1. gaseous CrOCl3, name: trichlorooxochromium: G0W0@ωB97X-D3(BJ)//ωB97X-D3(BJ) (remark: not checked against measurements) IE of occupied level 7, numbered from the top with degenerate levels merged 13.5 eV, IE of occupied level 8, numbered from the top with degenerate levels merged 13.8 eV, IE of occupied level 9, numbered from the top with degenerate levels merged 14.3 eV, IE of occupied level 10, numbered from the top with degenerate levels merged 14.4 eV, IE of occupied level 11, numbered from the top with degenerate levels merged 14.5 eV, IE of occupied level 12, numbered from the top with degenerate levels merged 15.4 eV
2. monoclinic HfO2, W–Al complex (WHf–AlHf), ground-state structure at each charge state q: DD-r2SCAN (remark: the supercell may bias an open shell's anisotropy; not checked against measurements) lowest principal elastic dipole moment at charge 0 (positive sign: defect expands the lattice) -25.9 eV, median of the three elastic dipole tensor eigenvalues for the defect with charge 0 (positive when the crystal tends to expand) -11.8 eV, largest principal value of the elastic dipole tensor in charge state 0 (positive for lattice expansion) -6.4 eV
3. gas-phase dissociation Pd(NH2)(acac) → Pd(acac) + NH2, acac: acetylacetonato: PBE0-D3(BJ)//ωB97X-D3(BJ) (remark: not checked against measurements) bond cleavage energy at 0 K 2.15 eV
4. polar orthorhombic (Pca21) ZrO2 with Er on 6.25% of the cation sites and compensating vacancies on 1.56% of the O sites, (111) film at -2% biaxial strain, one quasi-random Zr30Er2O63 cell, uniform polarization reversal through the tetragonal structure: DFT (LDA) (remark: the same calculation in r2SCAN+rVV10 missed its lab check; real films switch at far lower fields) intrinsic switching field from the maximum slope of the energy path, forward 10.6 MV/cm, intrinsic E_c from the steepest slope of the path (backward) 8.8 MV/cm